Calculated properties

r2SCAN predicts that an O atom (bonded to 2 In and 2 Zn; 3.24 Å from the defect) at an O vacancy holding one H (charge +1; as H on metal; the missing O was bonded to 3 In and 1 Ga; nearest metals Ga at 1.8 Å, In at 2.2 Å, In at 2.3 Å, In at 2.3 Å and In at 3.4 Å) in amorphous oxide with a metal composition of In:Ga:Zn = 5:1:3 (remark: such values missed their lab check; a learned potential made the glass) has an oxygen-17 quadrupolar coupling C_Q of -2.99 MHz and an asymmetry parameter of the nuclear quadrupole interaction of 0.26. r2SCAN predicts that nitrogen incorporated in place of oxygen in an amorphous Ga-Zn-O network (Ga-to-Zn ratio of 1 to 1) (charge +1, as N bonded to an O, with O bonded to Ga at 1.98 Å, Zn at 2.03 Å, and N bonded to Ga at 1.89 Å, Zn at 2.03 Å, Zn at 2.11 Å) (remark: a learned potential made the glass) has a R_O-N of 1.560 Å, a wavenumber of the highest harmonic normal mode of the defect in a frozen host of 715 cm^-1, a Bader charge q_Bader of that O of -0.90 e and a Bader charge q_Bader of that N of -0.96 e. r2SCAN + SOC predicts that low-temperature triclinic IrTe2 (r2SCAN-optimized geometry with lattice parameters a < b < c) (remark: without dispersion, so weakly bound layers or chains may lie too far apart) has a resistivity times electron mean free path (same λ for all states, from the directional mean of the conductivity) of 31.4 ×10⁻¹⁶ Ω m². PBEsol predicts that random substitution of molybdenum by silicon in Mo (No. 229) (c = 12.0/100 per lattice site) has an RMS atomic displacement from lattice sites of 0.05 Å and a largest principal strain against the perfect crystal at equal volume (in any cell, uncertain by up to 2 points) of 0.3 %. r2SCAN+rVV10 gives a free-standing (101) film of 10 cation layers cut from polar orthorhombic (Pca21) ZrO2 (polar axis c, bare, faces named by its polarization as cut) (remark: not checked against measurements; the film left that phase as it relaxed, and what it became depends on the search) an average M–O_2c bond length on the negative polar face of 2.01 Å, a mean atoms-in-molecules (AIM) charge per O atom bonded to 2 cations at the negative (P−) polar face of -1.26 e, an average M–O_3c bond length on the negative polar face of 2.12 Å and a mean atoms-in-molecules (AIM) charge per O atom bonded to 3 cations at the negative (P−) polar face of -1.32 e. rev-vdW-DF2 predicts that the band of the Si-H stretch of SiH bonded to three Si (2 modes per cell) at the reacting site after the step Si-H* + RuCp2 → Si-Ru(C5H5)* + CpH on H–Si(100)(2×1) with one Si–H bond per dimer atom (simulation cell of 1.2 nm²) (remark: the product may have lower forms) has an average length of the bonds undergoing the stretching vibration of 1.509 Å. HSE06 gives a near-interface V_N in a pseudomorphic Al0.25Ga0.75N/GaN(0001) heterostructure (4.1 Å into the Al0.25Ga0.75N from interface 2, the N face, (000-1), of GaN against Al0.25Ga0.75N, at a site bonded to 1 Al + 3 Ga) (remark: one site in one model; a metastable level; this method missed its lab check) a vertical charge transition level above the GaN VBM (charge +2 → +1) of 1.37 eV, an E_rel (q: +2 → +1, after the vertical transition) of 1.00 eV and a mass-weighted structural difference between the equilibrium geometries in charge states +2 and +1 of 3.7 amu^½ Å. rev-vdW-DF2 gives the reaction CH3CH2CH2CH3* → CH3CH2CH2CH2* + H* on Si-terminated C49-TiSi2(021) (axes a < c < b) (remark: this method missed its lab check) a forward activation barrier from the adsorbed reactant of 1.57 eV and a transition-state energy referenced to the vapour-phase reactant of 1.22 eV. PBEsol on rescaled r2SCAN geometries (VASP) predicts that Ag-site Cd at the (111) ISF in Ag (No. 225) (remark: not checked against measurements) has a segregation energy at the site closest to the fault plane (negative = bound) of -0.021 eV. HISS gives an O vacancy with added N near the interface of amorphous SiO2 on amorphous InGaZnO4 (model 2) (5.7 Å into the amorphous SiO2 from interface 1) (remark: one site in one model; the same calculation in HSE06 missed its lab check) a (+1/0) charge transition level above the VBM of amorphous InGaZnO4 of 0.72 eV and a (0/-1) charge transition level above the VBM of amorphous InGaZnO4 of 3.12 eV. ωB97M-V//ωB97X-D3(BJ) gives the gas-phase dissociation HfH2⁺ → HfH⁺ + H (remark: not checked against measurements; spin-contaminated) a dissociation energy D_0 of 2.59 eV. r2SCAN gives an In atom (bonded to 7 O; to 6 O without the defect; 3.54 Å from the defect) at interstitial H (charge -1; as a hydroxyl; nearest metals In at 2.6 Å, In at 2.6 Å, In at 2.6 Å, In at 2.8 Å and In at 3.1 Å) in amorphous In-Ga oxide (In:Ga = 3:1) (remark: such values missed their lab check, which had only other elements; a learned potential made the glass; it may ionize in a larger cell; metals trap two of the electrons, and in HSE06 such forms are almost never as stable as charge +1; includes a lasting rearrangement of the glass) a ¹¹⁵In quadrupolar coupling constant C_Q of 156 MHz and an asymmetry parameter of the nuclear quadrupole interaction of 0.64. r2SCAN on HSE06 geometries predicts that a complex of P substituting for Si and Ge substituting for Si in alpha-quartz SiO2 (No. 154) (charge 0, spin 1/2, about C1 symmetry, nucleus: O with 1 P at 1.49 Å and 1 Ge at 2.12 Å, 2.12 Å from the atom with the most spin) (remark: this charge is never the stable one; in a test radical the isotropic part was over 25% off the all-electron value) has an isotropic hyperfine parameter a for ¹⁷O of -182 MHz and a ¹⁷O anisotropic hfi parameter (A∥ − a)/2 of -21.5 MHz. HSE06 on r2SCAN geometries gives a Ga atom (bonded to 4 O; 3.20 Å from the defect) at interstitial H (charge -1; as H on metal; nearest metals Ga at 1.6 Å, Zn at 3.0 Å, In at 3.0 Å, Zn at 3.1 Å and Ga at 3.2 Å) in amorphous InGaZnO4 cooled from the melt at 270 K/ps (remark: such values missed their lab check; a learned potential made the glass; usually not the lowest form at this charge; includes a lasting rearrangement of the glass) a ⁷¹Ga C_Q of -20.8 MHz. rev-vdW-DF2 predicts that Ru(C2H4)(ads) → Ru(ads) + C2H4(ads) on Ru(10-15) (remark: this method puts whole depositions too far uphill) has a ΔE of reaction with adsorbates at infinite separation of -0.06 eV. r2SCAN gives an O atom (bonded to 4 In; 3.17 Å from the defect) at an O vacancy (charge +2; the missing O was bonded to 3 In; nearest metals In at 2.1 Å, In at 2.3 Å, In at 2.5 Å, In at 2.9 Å and In at 3.4 Å) in amorphous oxide with a metal composition of In:Ga:Zn = 10:1:1 (remark: not checked against measurements; a learned potential made the glass; without the cell's charged background, about 0.2 eV higher per unit of positive charge; with the core hole its sign may differ) an initial-state O 1s core-level binding energy shift relative to the O average in the defect-free film of 0.05 eV and an initial-state ΔBE(O 1s) vs. the same atom without the defect of 0.10 eV.